First-principles data

reaction IrO(EtCp)* → IrO* + (EtCp)* on Ir(211); harmonic transition-state theory on r2SCAN+rVV10//rev-vdW-DF2 (remark: the same calculation in rev-vdW-DF2 missed its lab check on barriers; no saddle, as the path falls straight to the products); log10 of the forward rate coefficient in s⁻¹ at 200 °C 12.2; log10 of the forward rate coefficient in s⁻¹ at 300 °C 12.3; log10 of the forward rate coefficient in s⁻¹ at 400 °C 12.3; lg(k_rev/s⁻¹) at 300 °C, site-normalised, unit coverages 3.2
loss of one N(CH3)2 ligand from Al(N(CH3)2)3Cl* to form Al(N(CH3)2)2Cl* + N(CH3)2* on the aluminum/iridium-terminated IrAl(110) facet; harmonic transition-state theory on r2SCAN+rVV10//rev-vdW-DF2 (remark: the same calculation in rev-vdW-DF2 missed its lab check on barriers; DFT didn't follow the whole path); log10 of the forward rate coefficient in s⁻¹ at 200 °C 5.2; log10 of the forward rate coefficient in s⁻¹ at 300 °C 6.6; log10 of the forward rate coefficient in s⁻¹ at 400 °C 7.5; lg(k_rev/s⁻¹) at 300 °C, site-normalised, unit coverages 1.4
reaction Mo((CH3)3CN)* → Mo(CH3C(CH2)(CH3)N)* + H* on Mo(321); harmonic transition-state theory on optB88-vdW//rev-vdW-DF2 (remark: the same calculation in rev-vdW-DF2 missed its lab check on barriers); log10 of the forward rate coefficient in s⁻¹ at 200 °C 5.2; log10 of the forward rate coefficient in s⁻¹ at 300 °C 6.5; log10 of the forward rate coefficient in s⁻¹ at 400 °C 7.4; lg(k_rev/s⁻¹) at 300 °C, site-normalised, unit coverages 2.8
reaction Ru(EtCp)2* → Ru(EtCp)* + (EtCp)* on Ru(0001) precovered with 10.1 H per nm², surface cell area 1.59 nm²; harmonic transition-state theory on rev-vdW-DF2 (remark: this method missed its lab check on clean surfaces' barriers; the search may have missed a lower arrangement of the layer; DFT didn't follow the whole path; may be too fast, as any rise to the separated fragments isn't counted); log10 of the forward rate coefficient in s⁻¹ at 200 °C -1.7; log10 of the forward rate coefficient in s⁻¹ at 300 °C 0.9; log10 of the forward rate coefficient in s⁻¹ at 400 °C 2.7
elementary step TiCl2* + * → TiCl* + Cl* on Al3Ti(110) with Al termination; harmonic transition-state theory on rev-vdW-DF2 (remark: this method missed its lab check on barriers); log10 of the forward rate coefficient in s⁻¹ at 200 °C 4.0; log10 of the forward rate coefficient in s⁻¹ at 300 °C 5.6; log10 of the forward rate coefficient in s⁻¹ at 400 °C 6.7; lg(k_rev/s⁻¹) at 300 °C, site-normalised, unit coverages 10.9
formation of HN(CH3)2* and Si* from SiN(CH3)2* and H* on the Si-terminated IrSi (011) facet (axis convention b < a < c); harmonic transition-state theory on rev-vdW-DF2 (remark: this method missed its lab check on barriers); log10 k_fwd (s⁻¹ per site, unit coverages) at 200 °C 3.1; log10 k_fwd (s⁻¹ per site, unit coverages) at 300 °C 4.9; log10 k_fwd (s⁻¹ per site, unit coverages) at 400 °C 6.1; lg(k_rev/s⁻¹) at 300 °C, site-normalised, unit coverages 4.7
surface reaction SiH4_ads → SiH3_ads + H_ads on Rh(111) with 9.9 × 10¹⁴ cm⁻² of preadsorbed Si, surface cell area 1.01 nm²; harmonic transition-state theory on rev-vdW-DF2 (remark: this method missed its lab check on clean surfaces' barriers); log10 of the forward rate coefficient in s⁻¹ at 200 °C 8.7; log10 of the forward rate coefficient in s⁻¹ at 300 °C 9.2; log10 of the forward rate coefficient in s⁻¹ at 400 °C 9.5; lg(k_rev/s⁻¹) at 300 °C, site-normalised, unit coverages 1.6; log10 of the fraction of gas-phase collisions with the surface that lead to reaction at 300 °C -2.6
reaction Co(tmeda)Cl2* + SiI3* → Co(tmeda)Cl* + SiClI3* on Si-terminated CoSi2(111), tmeda: tetramethylethylenediamine; harmonic transition-state theory on rev-vdW-DF2 (remark: this method missed its lab check on barriers; close to its periodic image, so may depend on the cell's size; the path may rise further; the barrier may be far too high, as the path may not begin at the reactant's lowest pose; only an estimate, as no saddle converged); log10 k_fwd (s⁻¹ per site, unit coverages) at 200 °C -3.9; log10 k_fwd (s⁻¹ per site, unit coverages) at 300 °C -1.2; log10 k_fwd (s⁻¹ per site, unit coverages) at 400 °C 0.6; lg(k_rev/s⁻¹) at 300 °C, site-normalised, unit coverages 1.6
the reaction AlH(CH3)I* → Al(CH3)I* + H* on Al-terminated θ-CuAl2(001); harmonic transition-state theory on rev-vdW-DF2 (remark: this method missed its lab check on barriers); log10 of the forward rate coefficient in s⁻¹ at 200 °C 8.4; log10 of the forward rate coefficient in s⁻¹ at 300 °C 9.2; log10 of the forward rate coefficient in s⁻¹ at 400 °C 9.8; lg(k_rev/s⁻¹) at 300 °C, site-normalised, unit coverages 10.7; log10 of the fraction of gas-phase collisions with the surface that lead to reaction at 300 °C 0.0
O loss from WO((CH3)3CN)* on the W(110) facet giving W((CH3)3CN)* + O*; harmonic transition-state theory on optB88-vdW//rev-vdW-DF2 (remark: the same calculation in rev-vdW-DF2 missed its lab check on barriers; the saddle has no imaginary mode on a rigid slab; the barrier may be too low, as DFT didn't follow the whole path); log10 of the forward rate coefficient in s⁻¹ at 200 °C 1.0; log10 of the forward rate coefficient in s⁻¹ at 300 °C 3.0; log10 of the forward rate coefficient in s⁻¹ at 400 °C 4.4
reaction chd* → cyclo[CH2CHCHCHCHCH]* + H* on Si-terminated C54-TiSi2(111), chd: 1,3-cyclohexadiene; harmonic transition-state theory on RPBE//rev-vdW-DF2 (remark: the reactant is unbound in this method, so this means little); log10 of the forward rate coefficient in s⁻¹ at 200 °C 7.3; log10 of the forward rate coefficient in s⁻¹ at 300 °C 8.5; log10 of the forward rate coefficient in s⁻¹ at 400 °C 9.3
fragmentation of adsorbed CH2NH2 into CH2 and NH2 adspecies on Al-terminated RuAl(100); harmonic transition-state theory on RPBE//rev-vdW-DF2 (remark: a stray imaginary mode, so a lower structure may lie near); log10 of the forward rate coefficient in s⁻¹ at 200 °C 2.7; log10 of the forward rate coefficient in s⁻¹ at 300 °C 5.0; log10 of the forward rate coefficient in s⁻¹ at 400 °C 6.6; lg(k_rev/s⁻¹) at 300 °C, site-normalised, unit coverages 2.2
the reaction SiCl3CH3* → CH3* + SiCl3* on Ni-terminated δ-Ni2Si(100) (axes b < a < c); harmonic transition-state theory on r2SCAN+rVV10//rev-vdW-DF2 (remark: the same calculation in rev-vdW-DF2 missed its lab check on barriers); log10 of the forward rate coefficient in s⁻¹ at 200 °C 3.2; log10 of the forward rate coefficient in s⁻¹ at 300 °C 4.8; log10 of the forward rate coefficient in s⁻¹ at 400 °C 5.9; lg(k_rev/s⁻¹) at 300 °C, site-normalised, unit coverages 2.4; log10 of the fraction of gas-phase collisions with the surface that lead to reaction at 300 °C -1.3
CH3CHCH2(ads) → CH3CHCH(ads) + H(ads) on Si-terminated tetragonal MoSi2(112); harmonic transition-state theory on RPBE//rev-vdW-DF2 (remark: the surface itself rearranges); log10 of the forward rate coefficient in s⁻¹ at 200 °C 0.2; log10 of the forward rate coefficient in s⁻¹ at 300 °C 2.4; log10 of the forward rate coefficient in s⁻¹ at 400 °C 4.0; lg(k_rev/s⁻¹) at 300 °C, site-normalised, unit coverages -1.9; log10 of the fraction of gas-phase collisions with the surface that lead to reaction at 300 °C -11.6
dissociation of adsorbed CH3CH2CH3 into adsorbed CH3CH2CH2 and H on the Co/Si-terminated CoSi(100) surface; harmonic transition-state theory on RPBE//rev-vdW-DF2 (remark: the reactant is unbound in this method, so this means little); log10 of the forward rate coefficient in s⁻¹ at 200 °C 3.2; log10 of the forward rate coefficient in s⁻¹ at 300 °C 4.7; log10 of the forward rate coefficient in s⁻¹ at 400 °C 5.7
elementary step CHNH* + * → HCN* + H* on NbSi2(10-12) with Si termination; harmonic transition-state theory on r2SCAN+rVV10//rev-vdW-DF2 (remark: the same calculation in rev-vdW-DF2 missed its lab check on barriers; the surface itself rearranges); log10 of the forward rate coefficient in s⁻¹ at 200 °C 4.6; log10 of the forward rate coefficient in s⁻¹ at 300 °C 6.1; log10 of the forward rate coefficient in s⁻¹ at 400 °C 7.2; lg(k_rev/s⁻¹) at 300 °C, site-normalised, unit coverages 2.0
fragmentation of adsorbed Al(CH3)2I into Al(CH3)I and CH3 adspecies on Al-terminated Al3Ta(110); harmonic transition-state theory on r2SCAN+rVV10//rev-vdW-DF2 (remark: the same calculation in rev-vdW-DF2 missed its lab check on barriers; no saddle was found on the path); log10 of the forward rate coefficient in s⁻¹ at 200 °C 10.8; log10 of the forward rate coefficient in s⁻¹ at 300 °C 11.5; log10 of the forward rate coefficient in s⁻¹ at 400 °C 12.0; lg(k_rev/s⁻¹) at 300 °C, site-normalised, unit coverages 13.1; log10 of the fraction of gas-phase collisions with the surface that lead to reaction at 300 °C 0.0
surface reaction CH3(a) → CH2(a) + H(a) on the Si termination of TiSi(210) (unit cell axes b < c < a); harmonic transition-state theory on optB88-vdW//rev-vdW-DF2 (remark: the same calculation in rev-vdW-DF2 missed its lab check on barriers); log10 of the forward rate coefficient in s⁻¹ at 200 °C 4.9; log10 of the forward rate coefficient in s⁻¹ at 300 °C 6.4; log10 of the forward rate coefficient in s⁻¹ at 400 °C 7.4; lg(k_rev/s⁻¹) at 300 °C, site-normalised, unit coverages 5.4
the reaction CHNH2* → CNH2* + H* on Si-terminated HfSi(210) (axes b < c < a); harmonic transition-state theory on optB88-vdW//rev-vdW-DF2 (remark: the same calculation in rev-vdW-DF2 missed its lab check on barriers); log10 of the forward rate coefficient in s⁻¹ at 200 °C 2.4; log10 of the forward rate coefficient in s⁻¹ at 300 °C 4.3; log10 of the forward rate coefficient in s⁻¹ at 400 °C 5.6; lg(k_rev/s⁻¹) at 300 °C, site-normalised, unit coverages 7.3
the reaction SiF* + H* → HF* + Si* on Si-terminated PtSi(011) (axes b < a < c); harmonic transition-state theory on r2SCAN+rVV10//rev-vdW-DF2 (remark: the same calculation in rev-vdW-DF2 missed its lab check on barriers); log10 k_fwd (s⁻¹ per site, unit coverages) at 200 °C -9.6; log10 k_fwd (s⁻¹ per site, unit coverages) at 300 °C -5.6; log10 k_fwd (s⁻¹ per site, unit coverages) at 400 °C -2.8; lg(k_rev/s⁻¹) at 300 °C, site-normalised, unit coverages 11.1
Al(C2H5)3(ads) → Al(C2H5)2(ads) + C2H5(ads) on mixed-terminated (Al/Sc) Al3Sc(111); harmonic transition-state theory on r2SCAN+rVV10//rev-vdW-DF2 (remark: the same calculation in rev-vdW-DF2 missed its lab check on barriers); log10 of the forward rate coefficient in s⁻¹ at 200 °C 10.6; log10 of the forward rate coefficient in s⁻¹ at 300 °C 10.9; log10 of the forward rate coefficient in s⁻¹ at 400 °C 11.0; lg(k_rev/s⁻¹) at 300 °C, site-normalised, unit coverages 7.3; log10 of the fraction of gas-phase collisions with the surface that lead to reaction at 300 °C 0.0
the reaction C2H5* → C2H4* + H* on Ru/Si-terminated CsCl-type RuSi(110); harmonic transition-state theory on r2SCAN+rVV10//rev-vdW-DF2 (remark: the same calculation in rev-vdW-DF2 missed its lab check on barriers); log10 of the forward rate coefficient in s⁻¹ at 200 °C 5.6; log10 of the forward rate coefficient in s⁻¹ at 300 °C 6.9; log10 of the forward rate coefficient in s⁻¹ at 400 °C 7.7; lg(k_rev/s⁻¹) at 300 °C, site-normalised, unit coverages 5.1